Simulation summary

Q: What does r2SCAN give for Ga2Pt4Ba3 (space group C2/m)?
A: The DOS at the Fermi level (SOC included) is 0.43 per eV per atom.

Task: estimate the r2SCAN result for Np4PuS5 (space group I4/m).
Answer: DOS at the Fermi level (SOC included) 0.76 per eV per atom

Task: estimate the r2SCAN result for Zn2IrSr2 (space group C2/m).
Answer: DOS at the Fermi level (SOC included) 0.48 per eV per atom

Task: estimate the r2SCAN result for Sn2Cu2YCa (space group P-3m1).
Answer: DOS at the Fermi level (SOC included) 0.49 per eV per atom

Task: estimate the r2SCAN result for HgNbZrC (space group P-3m1).
Answer: DOS at the Fermi level (SOC included) 0.35 per eV per atom

Q: What does r2SCAN give for Ta11W (space group Cmmm)?
A: The DOS at the Fermi level (SOC included) is 1.19 per eV per atom and the E_coh with spin-orbit coupling is 7.53 eV/atom.

Task: estimate the r2SCAN result for Sn8Au3Sr3 (space group C2/m).
Answer: DOS at the Fermi level (SOC included) 0.33 per eV per atom

Q: What does r2SCAN give for Au2AgCuSc4 (space group R-3m)?
A: The DOS at the Fermi level (SOC included) is 0.58 per eV per atom.

Q: What does r2SCAN give for RuHfSc4 (space group P4/mmm)?
A: The DOS at the Fermi level (SOC included) is 0.88 per eV per atom and the E_coh with spin-orbit coupling is 4.90 eV/atom.

Q: What does r2SCAN give for In3Ti4Hf (space group P4/mmm)?
A: The DOS at the Fermi level (SOC included) is 0.63 per eV per atom.

Q: What does r2SCAN give for Co4AcYB4 (space group P4/mmm)?
A: The DOS at the Fermi level (SOC included) is 0.39 per eV per atom.

Q: What does r2SCAN give for Ir3Ca2Si5 (space group C2/c)?
A: The DOS at the Fermi level (SOC included) is 0.21 per eV per atom and the E_coh with spin-orbit coupling is 5.51 eV/atom.

Q: What does r2SCAN give for Sn2Al3PdSc3 (space group P-62m)?
A: The DOS at the Fermi level (SOC included) is 0.45 per eV per atom.

Q: What does r2SCAN give for Pd4Hf3Sb4 (space group Pm)?
A: The DOS at the Fermi level (SOC included) is 0.13 per eV per atom.

Q: What does r2SCAN+rVV10 give for Sn2La6SbTe3 (space group C2/m)?
A: The DOS at the Fermi level (SOC included) is 0.25 per eV per atom.

Task: estimate the r2SCAN result for HfPtSb (space group Pnma).
Answer: DOS at the Fermi level (SOC included) 0.41 per eV per atom

Q: What does r2SCAN give for ZnWTa2 (space group P4/mmm)?
A: The DOS at the Fermi level (SOC included) is 0.35 per eV per atom and the E_coh with spin-orbit coupling is 6.07 eV/atom.

Task: estimate the r2SCAN result for Au3PdCa4 (space group Pmm2).
Answer: DOS at the Fermi level (SOC included) 0.45 per eV per atom

Task: estimate the r2SCAN result for In4AuBa (space group Cmcm).
Answer: DOS at the Fermi level (SOC included) 0.30 per eV per atom

Task: estimate the r2SCAN+rVV10 result for HfFrCl14 (space group P1).
Answer: DOS at the Fermi level (SOC included) 0.50 per eV per atom

Q: What does r2SCAN give for ScHfNb2C4 (space group R3m)?
A: The DOS at the Fermi level (SOC included) is 0.27 per eV per atom and the E_coh with spin-orbit coupling is 7.43 eV/atom.

Task: estimate the r2SCAN+rVV10 result for MoTa3S8 (space group Cm).
Answer: DOS at the Fermi level (SOC included) 0.27 per eV per atom

Q: What does r2SCAN give for Pt6TaMg5 (space group Cmmm)?
A: The DOS at the Fermi level (SOC included) is 0.32 per eV per atom and the E_coh with spin-orbit coupling is 4.73 eV/atom.

Q: What does r2SCAN give for Sn6Co6La (space group P6/mmm)?
A: The DOS at the Fermi level (SOC included) is 0.56 per eV per atom.